With r2SCAN meta-GGA, we obtain for AcLaTl2Se3S (space group Pm) a mean atomic volume of 32.8 A^3/atom.